compound; symmetry; case; theory; remark; result
Ru; P63/mmc; C-H pair (interstitial C and interstitial H), 96-site supercell, 2.39 Å apart, sharing 3 host neighbours, C beside 6 Ru, H beside 6 Ru; PBEsol on rescaled r2SCAN geometries; not checked against measurements; E_bind (> 0 attractive, < 0 repulsive) -0.123 eV
Al; Fm-3m; Ti-F pair (Ti on Al's site and F off-centre on a vacant Al site), 108-site supercell; PBEsol on rescaled r2SCAN geometries; "the same calculation in r2SCAN missed its lab check on indium's pairs in Cu and Ag; may include binding to the vacancy beside F; the interaction reaches far, so further shells and periodic images may matter; may not be converged with the k-mesh"; binding energy of the lowest-energy configuration found (positive = attractive) 0.101 eV
molybdenum; Im-3m; interstitial-substitutional O-P pair (P on the Mo site), 108-site cell, 1.81 Å separation, no common host neighbours, O with 5 Mo neighbours; RPBE on rescaled r2SCAN geometries; "not checked against measurements; the interaction reaches far, so further shells and periodic images may matter"; E_bind (> 0 attractive, < 0 repulsive) 0.746 eV